1. ZrPt2Zn [Fm-3m]: DFT-r2SCAN 400–700 nm absorption cross section per volume of a sphere in water in the small-particle limit 23 μm²/μm³, 700–1350 nm absorption cross section per volume of a sphere in water in the small-particle limit 4.1 μm²/μm³
2. Sr2Y2Bi2P [I4/mmm]: r2SCAN+rVV10 400–700 nm absorption cross section per volume of a sphere in water in the small-particle limit 12 μm²/μm³, 700–1350 nm absorption cross section per volume of a sphere in water in the small-particle limit 6.5 μm²/μm³